Computed values

r2SCAN gives Sc₂TaFe in Imm2 an elastic stiffness constant C44 of 54.7 GPa, an elastic stiffness constant C55 of 65.1 GPa and an elastic stiffness constant C66 of 52.6 GPa.
r2SCAN gives Y3Sc4Rh4 in Immm an elastic stiffness constant C11 of 109 GPa, an elastic stiffness constant C12 of 86.9 GPa, an elastic stiffness constant C13 of 80.2 GPa, an elastic stiffness constant C22 of 118 GPa, an elastic stiffness constant C23 of 69.3 GPa and an elastic stiffness constant C33 of 146 GPa.